| formula | symmetry | case | functional | remark | result |
|---|---|---|---|---|---|
| hydroxyl-terminated monoclinic HfO2(-111) with 2.3 terminal and 2.3 bridged OH per nm² | - | band of the Hf-O stretch of OH bonded to Hf (one mode per cell) at the reacting site before the step (O)2HfCl2* + H2O → (O)2HfCl(OH)* + HCl (earlier: HfCl4 binds at O-H and loses Cl as HCl, then the grafted group loses Cl as HCl to another O-H), supercell cross-section 1.3 nm² | rev-vdW-DF2 | such values missed their lab check in r2SCAN+rVV10 | ω_harm 565 cm-1 |
| β-Si3N4(0001) with 6.0 NH2/nm² and 6.0 NH/nm² | - | band of the antisymmetric N-H stretch of NH2 bonded to Hf and Si (mixed with the N-H stretch of weakly hydrogen-bonded NH bonded to two Si; one mode per cell) at the reacting site after the step N-H* + Hf(NMe2)4 → N-Hf(NMe2)3* + HNMe2, supercell cross-section 1.5 nm² | r²SCAN+rVV10 | such values missed their lab check in r2SCAN+rVV10; the product may have lower forms | ω_harm 3528 cm-1; harmonic wavenumber after deuteration (H → D) 2594 cm-1 |
| (2×1) reconstruction of clean Si(001) | - | band of the Si-Si stretch of SiH2 bonded to two Si (mixed with the motion of the slab's own bonds; the lower in wavenumber of 2 such; one mode per cell) at the reacting site after the step SiH2(g) → SiH2* (at the two atoms of one dimer (bare Si and bare Si)), supercell cross-section 2.4 nm² | r²SCAN+rVV10 | the product may have lower forms; less sure, as it couples to atoms that were held | ω_harm 430 cm-1 |
| α-quartz SiO2 | P3_221, trigonal | B incorporated on the Si sublattice adjacent to an O vacancy, charge 0, C1 symmetry, local vibrational mode: the highest of 4, mainly a stretch of O-B | RPBE at r²SCAN's lattice | its lab check passed, but had no case like this | harmonic vibrational wavenumber 1328 cm-1 |
| alpha-Al2O3 | R-3c | Zr on Al's site next to interstitial H, charge 0, C3 symmetry, local vibrational mode: the 2nd highest of 2, 2-fold degenerate | PBEsol at r²SCAN's lattice | - | harmonic vibrational wavenumber 1132 cm-1 |
| 4H-SiC | - | Al incorporated on the Si sublattice adjacent to C on the Si site, 4H polytype, charge -1, C1 symmetry, local vibrational mode: the 3rd highest of 3, mostly of atoms other than the defect's C, in a phonon gap | PBEsol at r²SCAN's lattice | its lab check passed, but had no case like this | harmonic vibrational wavenumber 685 cm-1 |